SiSn [Cm], +1.5% biaxial strain in the (001) plane, other dimensions held
functional: GFN1-xTB (tight binding)
elastic strain energy: 5.591 meV atom⁻¹
mean in-plane stress (negative in compression): 2.169 GPa

TiYAl2O6 [Imm2]
functional: AM05
largest single-site spin moment (m_max): 0.907 μB